Calculated properties

Formula & Space group & System & Functional & Remark & Result \\
\hline
ZB Ga0.75Sc0.25N containing 8.33% indium (cation basis) & - & stress-free, one quasi-random Ga32Sc12In4N48 cell & r2SCAN+rVV10 & - & effective number of nearest neighbors of N 3.9; mean interatomic distance from N to its bonded neighbors 1.994 Å \\
nickel monoaluminide & Pm-3m & argon replacing nickel (Ar(Ni)) & RPBE & not checked against measurements & relative formation energy of Ar (most stable site = 0) under extreme Ni-rich conditions, at which a native defect forms at no energy cost 1.04 eV; relative formation energy of Ar (most stable site = 0) under extreme Al-rich conditions, at which a native defect forms at no energy cost 0.00 eV; relative formation energy of Ar (most stable site = 0) at chemical potentials midway between the two limits 0.13 eV \\